First-principles data

| Crystal | Symmetry | System | Functional | Remark | Result |
|---|---|---|---|---|---|
| clean monoclinic HfO₂(001) surface | - | surface Hf atom (bonded to 4 O, and to 2 O of the adsorbate; 0.8 Å below the adsorbate-free surface's top heavy atom) beside intact adsorbed CoCp(CO)2, coverage 0.95 per nm² | PBEsol ΔSCF on r²SCAN+rVV10 geometries | its lab check passed, but had no case like this; the surface is metastable, as it has a lower form; a bond of the surface opens; less sure, as electrons probably drifted into a level that the hole pulls down; less sure for a transition metal in a compound | Hf 4f7/2 binding energy shift relative to the substrate peak -0.07 eV |
| Ge (Fd-3m) doped with 0.781 at.% substitutional V (3.4×10²⁰ cm⁻³) | - | periodic array of neutral dopants, at the undoped r2SCAN lattice, no spin-orbit coupling, conduction band edge taken at L | TASK on r²SCAN geometries | not checked against measurements | ΔE on doping (lowest sublevel of the split CB edge, majority spin) 0.026 eV; spectral weight of the lowest sublevel of the split conduction band edge (majority spin) 72 %; doping-induced shift of the second-lowest majority-spin CBM sublevel 0.117 eV; spectral weight of the second-lowest component of the split conduction band edge, spin majority 17 % |
| SiH₃N(CH₃)₂* fragmentation step giving N(CH₃)₂* + SiH₃* on a Ti₅Si₃(0001) slab with an Si/Ti mixed termination | - | - | rev-vdW-DF2 | this method missed its lab check; the program warned about an electronic state; it probably has a faster way to split | activation energy from the adsorbed reactant 0.60 eV; apparent activation barrier, referenced to the gas-phase reactant -2.44 eV |
| reaction chd* → cyclo[CH2CHCHCHCHCH]* + H* on Ru(0001) precovered with 3.1 Me-amd per nm² | - | 1.59 nm² cell, Me-amd: N,N'-dimethylacetamidinate, chd: 1,3-cyclohexadiene | harmonic transition-state theory on r²SCAN+rVV10//rev-vdW-DF2 | the same calculation in rev-vdW-DF2 missed its lab check on clean surfaces' barriers; may be too fast, as any rise to the separated fragments isn't counted | log10(k_f/s⁻¹) at 200 °C 9.5; log10(k_f/s⁻¹) at 300 °C 9.5; log10(k_f/s⁻¹) at 400 °C 9.6 |
| alpha-Al2O3 | R-3c | Hf on Al's site next to a vacancy of O, charge -2, spin 1/2, about C1 symmetry, nucleus: O with 4 Al at 1.88 to 1.93 Å, 3.38 Å from the atom with the most spin | r²SCAN on HSE06 geometries | - | spin-up minus spin-down electron count in the atom's Voronoi cell 0.029 electrons |
| gaseous WCl4(OiPr)2 | - | name: tetrachlorodiisopropoxotungsten | ωB97M-V//ωB97X-D3(BJ) | - | energy change of the anion on relaxation from the neutral geometry -0.26 eV |
| zinc-blende gallium(III) arsenide | F4̄3m, cubic | S_As-V_Ga pair, charge 0, spin 1, about Cs symmetry, nucleus: As with 4 Ga at 2.45 to 2.47 Å, 4.07 Å from the atom with the most spin, mean of 2 alike | HSE | the ground state is unsure | C_Q(⁷⁵As) 10.1 MHz; η 0.81; spin-up minus spin-down electron count in the atom's Voronoi cell 0.039 electrons; local s-channel spin population (PAW-sphere projection) 0.001 electrons; p contribution to the site's PAW-sphere spin magnetisation 0.023 electrons |
| distorted-rutile niobium(IV) oxide | I4₁/a, tetragonal | Mnᵢ defect | DD-RSH-CAM | this charge state isn't settled | r_min(Mn–O), charge state q = +7 2.00 Å; r_min(Mn–O), charge state q = +1 1.94 Å |
| Si substituting for Al at the IrAl(110)/Ta-terminated WC-type TaN(0001) coincidence interface | - | one solute atom per 1.14 nm², matched at 9:16 surface cells, rotated by 5.9°, TaN strained by -0.4% and -4.2% | GGA-PBEsol | the same calculation in r2SCAN missed its lab check; an idealized interface, with no sites tried inside the TaN; the conductor would break within itself first | Rice-Wang change in work of separation per solute atom, solute on the TaN fracture surface (negative if embrittling) 2.88 eV |
| amorphous In-Ga-Zn oxide (In:Ga:Zn = 5:1:3) | - | O atom (bonded to 3 In; to 4 In without the defect; 1.81 Å from the defect) at an O vacancy (charge +2; the missing O was bonded to 2 In and 1 Ga; nearest metals In at 1.4 Å, In at 2.5 Å, Zn at 2.9 Å, Ga at 3.0 Å and Zn at 3.3 Å) | r²SCAN | not checked against measurements; a learned potential made the glass; includes a lasting rearrangement of the glass; without the cell's charged background, about 0.2 eV higher per unit of positive charge; with the core hole its sign may differ | initial-state ΔBE(O 1s) vs. the O mean in the defect-free film -0.40 eV; defect-induced initial-state shift in the O 1s binding energy of the same atom -0.32 eV |
| AlSb (F-43m) with Se replacing 3.12% of the Sb atoms (5.4×10²⁰ cm⁻³) | - | periodic array of neutral dopants, at the undoped r2SCAN+rVV10 lattice, no spin-orbit coupling | TASK on r²SCAN geometries | not checked against measurements | calculated intrinsic band gap of the host material 2.083 eV |
| N-terminated B1 TaN(111) in contact with fcc rhodium (111) | - | listed from the bottom up, matched at 3:4 surface cells, strained by up to 0.1%, each crystal's close-packed rows turned from the last one's by 30° | RPBE | the same calculation in r2SCAN missed its lab check; an idealized interface; a layer is distorted or partly rebuilt; counted to the lower form of the bare face | work of adhesion (WoA) at the bottom TaN/top Rh interface 2.36 J m⁻² |